{"formula": "NbO2F", "sg": "P4/mmm", "xc": "PBEsol", "remark": "doubtful", "mean electron effective mass [m_e]": 0.51}
{"formula": "ordered YTa0.5Nb0.5O4", "sg": "P-1", "case": "(2+2) SL", "xc": "SCAN", "remark": "doubtful", "mean electron effective mass [m_e]": 4.10}
{"formula": "SnTiS4", "sg": "P3m1", "xc": "PBE+D3(BJ)", "mean electron effective mass [m_e]": 0.77}
{"formula": "KTlPb2I6", "sg": "C2/m", "case": "2 + 2 superlattice", "xc": "LDA", "mean electron effective mass [m_e]": 0.33}
{"formula": "Sb2FeGaO6", "sg": "R3", "xc": "LDA", "remark": "not the ground state", "mean electron effective mass [m_e]": 2.68}
{"formula": "SrO2", "sg": "I4/mmm", "xc": "r2SCAN", "mean electron effective mass [m_e]": 0.60}
{"formula": "hexagonal GaInO3", "xc": "PBEsol", "mean electron effective mass [m_e]": 0.20}
{"formula": "BiNa6P", "sg": "P-6m2", "case": "(1+1) SL", "xc": "r2SCAN+D3(BJ)", "mean electron effective mass [m_e]": 0.07}
{"formula": "ordered MgS0.5Te0.25Se0.25", "sg": "R3m", "case": "(1+1) SL", "xc": "PBEsol", "mean electron effective mass [m_e]": 0.22}
{"formula": "ordered Ba0.5Sr0.5Zr0.5Ti0.5O3", "sg": "Pm", "case": "(1+1) SL", "xc": "PBEsol", "remark": "doubtful", "mean electron effective mass [m_e]": 0.90}
{"formula": "LuYO3", "sg": "P-3m1", "case": "(4+4) SL", "xc": "PBE", "remark": "doubtful", "mean electron effective mass [m_e]": 1.01}
{"formula": "ordered GeSe0.5S0.5", "sg": "Pmc2_1", "xc": "revPBE", "mean electron effective mass [m_e]": 0.25}
{"formula": "fergusonite TaLuO4", "sg": "C2/c", "xc": "SCAN", "remark": "doubtful", "mean electron effective mass [m_e]": 1.72}
{"formula": "ordered Cd0.5Zn0.5Se", "sg": "P-4m2", "xc": "r2SCAN", "mean electron effective mass [m_e]": 0.10}
{"formula": "TiSi2C3", "sg": "P63mc", "xc": "PBEsol", "mean electron effective mass [m_e]": 0.91}
{"formula": "ordered AgTa0.5Nb0.5O3", "sg": "R-3", "case": "(1+1) SL", "xc": "LAK", "mean electron effective mass [m_e]": 0.50}
{"formula": "BaSrMn2O6", "sg": "P-6m2", "case": "1 + 1 superlattice", "xc": "r2SCAN", "mean electron effective mass [m_e]": 0.95}
{"formula": "MgSnSi2N4", "sg": "Cm", "xc": "r2SCAN", "mean electron effective mass [m_e]": 0.57}
{"formula": "ordered CsSnI0.5Br0.5Cl2", "sg": "P4/mmm", "case": "(1+1) SL", "xc": "RPBE", "mean electron effective mass [m_e]": 0.12}
{"formula": "ordered Sn0.5Ge0.5Se0.5S0.5", "sg": "Pm", "case": "(4+4) SL", "xc": "rev-vdW-DF2", "remark": "doubtful", "mean electron effective mass [m_e]": 0.25}
{"formula": "AlScBi2O6", "sg": "R3m", "case": "(1+1) SL", "xc": "RPBE", "mean electron effective mass [m_e]": 0.41}
{"formula": "ordered Mg0.25Zn0.25Cd0.5Te", "sg": "P-4m2", "case": "(1+1) SL", "xc": "LDA", "mean electron effective mass [m_e]": 0.09}
{"formula": "rock-salt BaTe", "sg": "Fm-3m", "xc": "LDA", "mean electron effective mass [m_e]": 0.35}
{"formula": "B2TaNbO8", "sg": "Pmma", "case": "2 + 2 superlattice", "xc": "PBEsol", "remark": "doubtful", "mean electron effective mass [m_e]": 2.50}
{"formula": "ZrCl4", "sg": "P2/c", "xc": "PBE+D3(BJ)", "remark": "doubtful", "mean electron effective mass [m_e]": 3.20}
{"formula": "ordered W0.5Mo0.5Se0.5S0.5Te", "sg": "P3m1", "case": "(1+1) SL", "xc": "PBE+rVV10L", "remark": "doubtful", "mean electron effective mass [m_e]": 0.56}
{"formula": "MoZnSrBaO6", "sg": "R-3m", "case": "(2+2) SL", "xc": "LDA", "mean electron effective mass [m_e]": 1.44}
{"formula": "GaAlSbAs", "sg": "Cm", "case": "4 + 4 superlattice", "xc": "PBEsol", "remark": "doubtful", "mean electron effective mass [m_e]": 0.14}
{"formula": "Zn4TeSSe2", "sg": "P3m1", "case": "1 + 1 superlattice", "xc": "r2SCAN", "mean electron effective mass [m_e]": 0.14}
{"formula": "ordered Ga0.5Al0.5As0.75Sb0.25", "sg": "C2", "xc": "PBE", "mean electron effective mass [m_e]": 0.09}
{"formula": "BaSrHf2O6", "sg": "Fm-3m", "xc": "LDA", "mean electron effective mass [m_e]": 0.45}
{"formula": "BaPBr", "sg": "Cc", "xc": "LDA", "remark": "doubtful: the gap is so narrow that the bands may be inverted", "mean electron effective mass [m_e]": 0.26}